[PET-MAD-S 1.6 (machine-learned potential)] WTiCSi [R3m, no. 160] (remark: without LO-TO splitting): highest optical phonon frequency at Γ = 654 cm⁻¹
[GGA-PBEsol] Co2ZnSn4 [R-3m, no. 166] (remark: without LO-TO splitting): highest optical phonon frequency at Γ = 225 cm⁻¹
[MACE-MPA-0 (machine-learned potential)] ScNb3C2P2 [P3m1] (remark: without LO-TO splitting): highest optical phonon frequency at Γ = 540 cm⁻¹
[HSE] Nb2GaAl3 [R-3m] (remark: without LO-TO splitting): highest optical phonon frequency at Γ = 539 cm⁻¹